Simulation summary

Mg3ZrRh4 (space group R-3m) / PET-MAD-S 1.6 (machine-learned potential) (remark: without LO-TO splitting) / highest-frequency Γ mode without LO–TO splitting: 307 1/cm